{"compound": "Cs2RbFeF6", "space_group": "I4/m", "method": "HSE06", "magnetic moment per atom [μB per atom]": 0.50}
{"compound": "MnO6Sr2W", "space_group": "P2_1/c, No. 14", "system": "(100)-plane biaxial strain: +2.4%, cell clamped out of plane", "method": "PBEsol0", "remark": "not the ground state", "magnetic moment per atom [μB per atom]": 0.50}
{"compound": "Ag3Sc3Se8V", "space_group": "R-3m, No. 166", "method": "PBEsol+SOC", "magnetic moment per atom [μB per atom]": 0.08}
{"compound": "Fe2Sb3", "space_group": "R-3c, No. 167", "method": "PBEsol+SOC", "magnetic moment per atom [μB per atom]": 0.18}